At the HSEsol level, Y substituting for Sr in SrSc2TiO6 [Pmn21] (1 in 4) shows a computed largest gap near EF of 2.801 eV, a computed energy of the lowest unoccupied state relative to the highest occupied state of 2.018 eV, a total spin moment per cell of 1 Bohr magnetons and a maximum site-projected spin moment of 0.730 Bohr magnetons.
According to MACE-MPA-0 (machine-learned potential), Y3Pt2Si3 [Cmcm] has a heat of formation of -1.12 eV atom⁻¹.
According to HSE06 hybrid DFT, a neutral N vacancy (site 4 of 7) in Y2Sc4InN7 [Imm2] (28-atom cell, from the pure elements) (remark: doubtful: it includes the strain energy of another functional's geometry) has a formation energy of 3.89 eV.
According to r2SCAN meta-GGA, a (0001)-oriented MoGe2 surface [P6_222] (11.2 Å film) has a vacuum work function of 4.31 eV.
According to r2SCAN meta-GGA, a (100)-oriented Zr2Sn surface [Pnma] (5.9 Å film) has a surface formation energy of 1.55 J m-2.
According to N12-SX, a (010)-oriented Si surface [P2_1/m] (9.6 Å film, hydrogen-capped) has an ionisation energy of 5.32 eV.
According to PET-OMAD-S (machine-learned potential), a (110)-oriented SrGaSb surface [Pnma] (8.3 Å film) has a surface formation energy of 0.58 J m-2.
According to DFT (PBEsol), a (110)-oriented Pb3Sn2S3Se2 surface [I4mm] (8.9 Å film) has a surface formation energy of 0.29 J m-2.
According to DFT (PBEsol), TiGa2Al3 [P-4m2] has an average volume per atom of 16.4 Å^3/atom.
At the SOGGA11 level, a V_{Zn}^{0} center (site 1 of 3) in Mg2Zn3S4Se [Imm2] (30-atom cell) (remark: doubtful: the moment doesn't fit the electron count, so bands are partly filled on this k-mesh) shows a total spin moment per cell of 0.742 Bohr magnetons and a maximum site-projected spin moment of 0.119 Bohr magnetons.
At the HSE06 hybrid DFT level, AgSbSeS2 [Cm] shows an electronic density of states near the Fermi level (within about 0.4 eV) of 0.344 states/eV per atom.
According to WC, a Sc_{Ni} center in Ni2In3 [P-3m1] (8.33% Sc) has an electronic density of states near the Fermi level (within about 0.4 eV) of 0.392 states/eV per atom.